Simulation summary

We ran rev-vdW-DF2 on the reaction CHCHCC* → CHCC* + CH* on Ru(10-15) (remark: this method missed its lab check) and found that its ETS − EIS, with the adsorbed reactant as initial state is 0.99 eV. We ran r2SCAN+rVV10//rev-vdW-DF2 on the reaction Mo(OH)Cl3* → MoCl3* + OH* on Mo(110) (remark: the same calculation in rev-vdW-DF2 missed its lab check; the path may rise further; only an estimate, as no saddle converged; further bonds break past the saddle; the top lies below the separated reactants or products) and found that its ETS − EIS, with the adsorbed reactant as initial state is 0.32 eV.